Simulation summary

Within PBEsol on HSE06 geometries, W substituting for Hf (WHf) in HfZrO4 (space group Pc) (polar orthorhombic phase, Hf and Zr in alternate (001) planes, charge 0, spin 1, about C1 symmetry, nucleus: Hf with 7 O at 2.03 to 2.26 Å, 3.5 Å from the atom with the most spin) (remark: hardly checked against measurements for such a metal; the isotropic part lacks core polarization) is found to have an isotropic hyperfine coupling constant of ¹⁷⁷Hf of 8.02 MHz and a dipolar ¹⁷⁷Hf hyperfine coupling constant T (A∥ = a_iso + 2T) of 0.35 MHz.